First-principles data

Within transition-state theory on r2SCAN+rVV10, the reaction O-H* + CoCl2(tmeda) → O-CoCl(tmeda)* + HCl (first ligand exchange; tmeda = tetramethylethylenediamine) on α-cristobalite SiO2(101) terminated by 4.9 non-geminal single silanol groups per nm² (surface cell area 1.63 nm²) (remark: this method missed its lab check on barriers; the products lie above the transition state; the saddle may be that of another motion) is found to have a base-10 logarithm of the rate constant (s⁻¹) at 100 °C, with the adsorbed state as the initial state of -0.4, a base-10 logarithm of the rate constant (s⁻¹) at 200 °C, with the adsorbed state as the initial state of 2.3, a base-10 logarithm of the rate constant (s⁻¹) at 300 °C, with the adsorbed state as the initial state of 4.0 and a base-10 logarithm of the rate constant (s⁻¹) at 400 °C, with the adsorbed state as the initial state of 5.2.